Simulation summary

## Tl2Zn3Cl8 in C2/m, No. 12
r2SCAN+rVV10 results
VBM-referenced center of mass of the occupied Cl 3p partial DOS: -1.87 eV

## Gd(SH)2Cl in P21/m, No. 11
r2SCAN+rVV10 results
VBM-referenced center of mass of the occupied S 3p partial DOS: -2.52 eV
Cl 3p electron count per atom (filled states): 5.4
VBM-referenced center of mass of the occupied Cl 3p partial DOS: -3.11 eV